{"formula": "diamond:Sn (Fd-3m host, 3.12% Sn occupancy of the C sites, 5.5×10²¹ dopants per cm³)", "case": "periodically repeated neutral dopants, lattice constants fixed at the undoped r2SCAN values, no SOC", "xc": "HSE06 on r²SCAN geometries", "remark": "not checked against measurements", "host-band free-carrier count per dopant": 0.00, "calculated band gap Eg of the undoped host [eV]": 5.296}
{"formula": "Ag", "sg": "Fm-3m", "case": "Au on Ag's site at the 1/2⟨110⟩ edge dislocation, Burgers vector 1/2⟨110⟩, line along ⟨112⟩, glide plane (111), one defect per 9.9 Å of line", "xc": "RPBE on PBEsol geometries", "remark": "the same calculation in r2SCAN missed its lab check; only the best place tried, as it's hardly bound or is repelled", "dislocation binding energy Eb (Eb > 0 means attraction) [eV]": 0.02}
{"formula": "rock-salt magnesium oxide", "case": "Ga-Li pair (Ga_{Mg}–Li_{Mg}), charge +1, spin 1/2, about Cs symmetry, nucleus: Mg with 6 O at 2.00 to 2.22 Å, 2.22 Å from the atom with the most spin", "xc": "r²SCAN on HSE06 geometries", "remark": "HSE06, which gave the structure, may spread the hole too far; the isotropic part lacks core polarization", "A_iso(²⁵Mg) [MHz]": 3.75, "b(²⁵Mg) = (A∥ − a)/2 [MHz]": -0.42}
{"formula": "bare amorphous InGaZnO4", "case": "band of the umbrella of CH3 bonded to Al (the higher in wavenumber of 2 such; one mode per cell) at the reacting site before the step AlMe2* → AlMe* + Me* (earlier: AlMe3 monomer dissociates at its bond to Me), 1.2 nm² cell", "xc": "rev-vdW-DF2", "remark": "such values missed their lab check in r2SCAN+rVV10; one small patch, and a learned potential made the glass", "vibrational frequency in the harmonic approximation [cm⁻¹]": 1176}